{"compound": "orthorhombic HfSnS₄", "space_group": "Cmmm, #65", "method": "LDA", "remark": "doubtful", "mean density of states in a window of roughly ±0.2 eV centred on EF [states/eV per atom]": 0.118}